Calculated properties

| formula | case | theory | remark | result |
|---|---|---|---|---|
| V_O near the SiO2/4H-SiC interface, polar (0001) and (000-1) faces | 0.7 Å into the amorphous SiO2 from interface 2, the C face, (000-1), of 4H-SiC against SiO2, at a site bonded to 1 C + 1 Si | TASK | one site in one model; one charge is only metastable; the defect moves or rebonds away from this site; the same calculation in HSE06 missed its lab check | 0/-2 trap level above the valence band edge of 4H-SiC 3.09 eV |
| a C dangling bond (backed by three Si) near the interface of Al2O3 on 4H-SiC(0001) | 1.1 Å into the 4H-SiC from interface 2, the C face, (000-1), of 4H-SiC against Al2O3 | TASK | one site in one model; the same calculation in HSE06 failed its lab check | 0/-1 trap level above the valence band edge of 4H-SiC 0.77 eV |